Calculated properties

missing oxygen atom in an amorphous InGaZnO4 network quenched at 3 K/ps, 168-atom cell, configuration 3 by DD-PBE0 + transition-state theory with r²SCAN prefactors (remark: a learned potential made the glass; not checked against measurements) -> log10 of the effective defect diffusivity in cm²/s at 100 °C, Fermi level at the conduction band minimum, including trapping at charge 0 -25.6, log10 of the effective defect diffusivity in cm²/s at 200 °C, Fermi level at the conduction band minimum, including trapping at charge 0 -20.3, log10 of the effective defect diffusivity in cm²/s at 300 °C, Fermi level at the conduction band minimum, including trapping at charge 0 -16.9, log10 of the effective defect diffusivity in cm²/s at 400 °C, Fermi level at the conduction band minimum, including trapping at charge 0 -14.5